HSE06 ΔSCF on r²SCAN geometries predicts that an O atom (neighbours In at 2.06 Å (which has 5 O), In at 2.11 Å (5 O), In at 2.11 Å (6 O); 2.98 Å from the defect) at an O vacancy holding one H (charge +1; as H on metal; the missing O was bonded to 4 In; nearest metals In at 2.1 Å, In at 2.2 Å, In at 2.3 Å, In at 2.6 Å and In at 3.5 Å) in amorphous In-Ga-Zn oxide (In:Ga:Zn = 10:1:1) (remark: not checked against measurements; a learned potential made the glass; without the cell's charged background, about 0.2 eV higher per unit of positive charge) has an O 1s chemical shift in binding energy, referenced to the average of all O sites in the defect-free film of 0.02 eV.